DFT results

Q: What does band alignment (HSE06, as a correction to r²SCAN+rVV10) give for the (1 0 0) surface plane of monoclinic Pb3(PO4)2 (against: CdTe)?
A: The barrier for electrons from CdTe by HSE06 at the most stable face is 2.83 eV, the barrier for holes from CdTe by HSE06 at the most stable face is 0.38 eV and the limiting barrier from CdTe by HSE06 is 0.38 eV.